HSE06 on r2SCAN geometries gives an O atom (bonded to 2 Ga and 1 Zn; 3.79 Å from the defect) at an O vacancy holding two H (charge 0; as two H on metals; the missing O was bonded to 2 Ga and 1 Zn; nearest metals Ga at 1.7 Å, Ga at 1.9 Å, Zn at 3.4 Å, In at 3.9 Å and Ga at 4.1 Å) in low-density non-crystalline InGaZnO4 (mass density 5.24 g/cm³) (remark: such values missed their lab check; a learned potential made the glass) a C_Q(¹⁷O) of 5.47 MHz.